We ran rev-vdW-DF2 on an ordered monolayer of the alcohol C12H26O (R-OH → RO* + ½ H2, R = dodecyl) on bare Ir(111) (4.49 molecules per nm², 2 per cell) (remark: this kind of calculation missed its lab check) and found that its monolayer thickness (from the uncoated surface's top atom to the molecules', not counting H) is 13.8 Å.